First-principles data

Q: What does r²SCAN+rVV10 give for FeO₂Tl [No. 4]?
A: The magnetic moment is 0.0 μB/atom.